DFT results

Compound & System & Theory & Remark & O 1s CLS vs. the average BE 3–5.5 Å from the metal in defect-free m-HfO2(010) [eV] \\
\hline
monoclinic HfO2(010) between Mo(110) electrodes with 5.6 more O per nm² & O atom (bonded to 4 Hf at 2.12 to 2.40 Å; 2.2 Å from the defect's centre; 4.0 Å into the monoclinic HfO2(010) from the electrode's outer plane) at an O vacancy (1.9 Å into the monoclinic HfO2(010) from the electrode's outer plane) in a stack & LAK ΔSCF on r2SCAN geometries & atoms' shifts narrowly missed their lab check; one small model of the interface; the shift's zero is unsure by a few tenths of an eV & 0.22 \\